First-principles data

Within LAK on r²SCAN geometries, an O atom (bonded to 1 In, 1 Ga and 1 Zn; 3.97 Å from the defect) at an O vacancy holding two H (charge 0; as two H on metals; the missing O was bonded to 1 Ga and 2 Zn; nearest metals Ga at 1.8 Å, Zn at 2.0 Å, Zn at 2.8 Å, In at 2.9 Å and Ga at 3.7 Å) in amorphous InGaZnO4 with a low mass density of 4.75 g cm⁻³ (remark: such values missed their lab check; a learned potential made the glass) is found to have a ¹⁷O QCC (C_Q) of 3.30 MHz.